{"compound": "aqueous-phase rupture of the Sn–O linkage in Sn(OH)3-OSn(OH)3, a cluster mimicking SnO2, by a pair of HF molecules", "system": "3 further explicit waters, etchant at 1 mol/L, its parts already together, a path on which the metal first binds the new group", "method": "ωB97M-V/SMD//B3LYP-D4", "remark": "this method missed its lab check; includes the metal's uptake of water; the metal may hold too few waters; forms with a further bridge, which can be much lower, were left out", "Gibbs free energy change from the separated reactants to the product complex at 25 °C [kJ mol⁻¹]": -135.2}
{"compound": "bare Al(111)", "system": "band of the symmetric C-H stretch of CH2 bonded to C and Ru (2 modes per cell) at the reacting site after the step Ru(dmbd)(CO)3 → Ru(dmbd)(CO)2* + CO* (dmbd = 2,3-dimethylbutadiene), 1.1 nm² cell", "method": "rev-vdW-DF2", "remark": "not checked against measurements; the product may have lower forms", "IR intensity per cell from the dynamic dipole normal to the surface [km/mol]": 1.8}
{"compound": "tetragonal GeO2", "system": "W dopant on a Ge site complexed with a Ge vacancy (W_Ge–V_Ge), in the lowest form on its migration path", "method": "r²SCAN", "remark": "not checked against measurements", "lowest principal value of the force dipole tensor at defect charge q = -2, Fermi level at the top of the valence band (positive when it dilates the crystal) [eV]": 6.4, "P2 (principal elastic dipole components ordered P1 ≤ P2 ≤ P3, positive = expansive), q = -2, EF = E_VBM [eV]": 18.6, "maximum eigenvalue of the elastic dipole tensor Pij for q = -2 and EF = E_VBM (positive = expansive) [eV]": 18.8}
{"compound": "HfZrO4", "space_group": "Cmmm", "system": "Ce on Zr's site", "method": "DD-RSH-CAM", "remark": "less sure for a partly filled d or f shell; not checked against measurements", "transition level ε(0/−1) measured from the VBM [eV]": 4.20, "transition level ε(0/−1) measured down from the CBM [eV]": 2.32}
{"compound": "low-density amorphous InGaZnO4 (mass density 5.53 g/cm³) containing an H_i defect", "method": "HSE06 (relaxed in HSE06)", "remark": "a learned potential made the glass; not checked against measurements; the RPA puts such levels lower in energy; some of its traps are shallow in r2SCAN, and may ionise in a larger cell", "transition energy E(+1/-1), standard deviation over sites, after any downhill jump in each charge state [eV]": 0.19}
{"compound": "cubic AlRu", "space_group": "Pm-3m", "system": "B on Al's site near Al on Ru's site", "method": "r²SCAN", "remark": "not checked against measurements", "formation energy relative to that of off-center B on Ru's site [eV]": -0.70}
{"compound": "wurtzite GaN", "system": "Mn dopant on a Ga site complexed with a native N interstitial (Mn_Ga–N_i), charge +1, spin 2, about Cs symmetry, nucleus: Ga with 4 N at 1.90 to 2.01 Å, 3.44 Å from the atom with the most spin, mean of 2 alike", "method": "r2SCAN on HSE06 geometries", "remark": "a state with opposed spins is lower; not HSE06's ground state", "⁶⁹Ga quadrupole coupling constant [MHz]": 49.8, "spin density integrated over the atom's Voronoi cell [electrons]": 0.030}
{"compound": "orthorhombic Hf0.5Zr0.5O2(100) on amorphous SiO2", "system": "Zr atom (bonded to 6 O at 2.04 to 2.30 Å and 1 Si at 2.76 Å; 2.1 Å from the defect's centre; 1.3 Å into the orthorhombic Hf0.5Zr0.5O2 from the interface) at an O vacancy (charge -2; 0.4 Å into the orthorhombic Hf0.5Zr0.5O2 from the interface) in a stack", "method": "r2SCAN ΔSCF on HSE06 geometries", "remark": "atoms' shifts narrowly missed their lab check; one small model of the interface; the alloy is an ordered stand-in", "change in the same atom's Zr 3d binding energy on introducing the defect [eV]": -1.92}